First-principles data

| compound | symmetry | experiment | functional | result |
|---|---|---|---|---|
| enargite-type copper thiophosphate | - | - | DFT-HSE06 | formation energy per atom -0.40 eV per atom |
| trimanganese tetraoxide (Mn3O4) | Pbam | Mn3O4 (hausmannite, I41/amd): density 4.7 g/cm³ | r2SCAN+U | D_calc 5.29 g/cm³ |
| B2PN | I-42d | - | DFT-HSE06 | computed electronic band gap 3.33 eV |
| K3LiGeO4 | C2 | - | DFT-r2SCAN | formation energy per atom -1.91 eV per atom |
| Cs2VTe3 | C2/m | - | r2SCAN+rVV10 | D_calc 4.43 g/cm³; energy above the convex hull of competing phases 30 meV per atom; cohesive energy per atom 3.26 eV per atom |
| γ-silver(I) tungstate | Fd-3m | - | r2SCAN+rVV10 | bulk modulus 91 GPa |
| MnCo4P | P4/nmm | - | DFT-r2SCAN | D_calc 8.14 g/cm³; energy above the convex hull of competing phases 139 meV per atom; cohesive energy per atom 4.44 eV per atom; DOS(EF) 0.52 per eV per atom |
| MnGeCl4 | Fdd2 | - | r2SCAN+U | max. atomic moment 4.50 μ_B; magnetization 0.00 T; magnetic energy difference ΔE = E_other − EFM (lowest-energy other order) -15 meV per magnetic atom |